Q: What does r²SCAN shifted to the HSE06 gap give for Na4Pm3YS8 in #166?
A: The n(0) is 2.23, the ε_inf is 4.98, the n(589 nm) is 2.35, the long-wavelength Δn is 0.120, the optical birefringence at 589 nm is 0.148 and the Vd is 14.

Task: estimate the r²SCAN+rVV10 shifted to the HSE06 gap result for Na2ZrBr6 in #162.
Answer: n(0) 1.90, ε_inf 3.61, n(589 nm) 1.97, long-wavelength Δn 0.005, optical birefringence at 589 nm 0.012 and Vd 16

Q: What does r²SCAN shifted to the HSE06 gap + SOC give for PbHfCl6 in #163?
A: The n(0) is 1.91, the ε_inf is 3.66, the n(589 nm) is 1.97, the long-wavelength Δn is 0.092, the optical birefringence at 589 nm is 0.110 and the Vd is 21.

Task: estimate the r²SCAN shifted to the HSE06 gap result for Ra2SrRhO6 in #225.
Answer: n(0) 2.60, ε_inf 6.76, n(589 nm) 2.82, lowest photon energy with direct absorption coefficient α_dir ≥ 1 μm⁻¹ 1.70 eV, calculated optical absorption onset relative to Eg 0.39 eV and lowest photon energy with direct absorption coefficient α_dir ≥ 10 μm⁻¹ 1.82 eV

Task: estimate the r²SCAN shifted to the HSE06 gap result for CsRb2CaF5 in #71.
Answer: n(0) 1.45, ε_inf 2.10, n(589 nm) 1.46, long-wavelength Δn 0.006, optical birefringence at 589 nm 0.006 and Vd 90

Q: What does r²SCAN shifted to the HSE06 gap give for Li2SrGeSe4 in #121?
A: The n(0) is 2.32, the ε_inf is 5.38, the n(589 nm) is 2.45, the long-wavelength Δn is 0.041, the optical birefringence at 589 nm is 0.053 and the lowest photon energy with direct absorption coefficient α_dir ≥ 1 μm⁻¹ is 3.34 eV.

Task: estimate the r²SCAN shifted to the HSE06 gap result for AgSn(SO4)2 in #148.
Answer: n(0) 1.93, ε_inf 3.72, n(589 nm) 1.92, long-wavelength Δn 0.093, optical birefringence at 589 nm 0.009 and lowest photon energy with direct absorption coefficient α_dir ≥ 1 μm⁻¹ 1.36 eV

Task: estimate the r²SCAN shifted to the HSE06 gap result for Cs2TcClF5 in #107.
Answer: n(0) 1.58, ε_inf 2.49, n(589 nm) 1.59, long-wavelength Δn 0.058, optical birefringence at 589 nm 0.065 and Vd 51